Simulation summary

Calculations on gibbsite aluminum hydroxide (P21/c, No. 14) with r2SCAN+rVV10 yield an average vibrational frequency of the aluminum atoms of 431 cm^-1, an average vibrational frequency of the oxygen atoms of 487 cm^-1 and an average vibrational frequency of the hydrogen atoms of 1704 cm^-1.
Calculations on hole transport in monoclinic Ba5SrO6 (C2/m, No. 12) with HSE06 + SOC yield a thermopower S with 1e+18 carriers/cm³ at 900 K of 826 uV/K, a thermopower S with 1e+19 carriers/cm³ at 900 K of 627 uV/K, a thermopower S with 1e+20 carriers/cm³ at 900 K of 430 uV/K and a thermopower S with 1e+21 carriers/cm³ at 900 K of 235 uV/K.